Computed values

Within r2SCAN+rVV10, Hf2NbGeO8 (Cmmm) (remark: doubtful: a missing or small moment may come from starting with too little spin, or none) is found to have an electronic density of states near the Fermi level (within about 0.4 eV) of 0.144 states/eV per atom.

Within HSE06, WLiNaO4 (I-4) is found to have a crystal density of 4.008 g/cm^3, a mean nearest-neighbour distance of 1.894 Å, a lattice parameter a of 5.249 Å, a lattice parameter c of 8.355 Å and a ⟨d⟩ from the W site to its 4 NNs of 1.780 Å.

Within DD-RSH-CAM, PbZn2O3 (Immm) is found to have a calculated band gap Eg of 3.11 eV.

Experiment gives CdS (P63mc) a hole mass of 0.8 m_e (density-of-states). zincblende cadmium sulfide (F-43m) was studied in SCAN, where its hole effective mass (harmonic mean over directions) equals 0.336 m₀.

Within r2SCAN, Sn4Pt4PdNi3 (Cm) is found to have a volume per atom of 16.5 A^3/atom.

Within HSE06, Tl2CaSe2O8 (R-3m) is found to have a crystal density of 5.601 g/cm^3, a mean nearest-neighbour distance of 1.835 Å, a lattice parameter a of 5.733 Å, a lattice parameter c of 22.95 Å and a ⟨d⟩ from the Ca site to its 6 NNs of 2.487 Å.

Within r2SCAN, AlCa2O4 (I4/mmm) is found to have a lattice parameter a of 3.679 Å, a lattice parameter c of 11.86 Å, a crystal density of 3.539 g/cm^3 and a mean nearest-neighbour distance of 1.994 Å.

Within LDA, Ti2PBi (P63/mmc) (cell parameters taken from Ti2PSb) is found to have an electronic density of states near the Fermi level (within about 0.2 eV) of 0.376 states/eV per atom.

NbPtS4 (P2/m) was studied in rVV10, where its electronic density of states near the Fermi level (within about 0.2 eV) equals 0.625 states/eV per atom.

Within optB88-vdW, AgPdBr6 (C2/m) is found to have an E_form of -0.72 eV/atom.

Within HSE06, HgCd2S2Te (Cm) (P = 1 GPa) is found to have a calculated min. direct gap of 0.955 eV.

TiZrCa2O6 (P4/mmm) was studied in r2SCAN (remark: doubtful), where its electron band mass equals 0.72 m₀.

Within r2SCAN+rVV10, Sc2ZnO (R-3m) (cell parameters taken from MgSc2O) is found to have an electronic density of states near the Fermi level (within about 0.2 eV) of 0.670 states/eV per atom and a ⟨vF⟩ of 3.372 10⁵ m/s.

Within PBEsol, GaZn2Au (P4/mmm) is found to have a frequency of the lowest Γ-point optical mode (negative values denote imaginary frequencies) of 68.15 1/cm, a R(589 nm) of 74.18 %, an optical constant n at 589 nm of 2.740, an Im(ñ) at 589 nm of 5.334 and an Im(ñ) at 193 nm of 1.792.

NbNaSe2 (P-6m2) was studied in r2SCAN, where its E_form equals -1.18 eV/atom.

CrRbSe2O8 (P-3) (parallel spin alignment) was studied in PBE0-1/3, where its calculated band gap Eg equals 6.71 eV.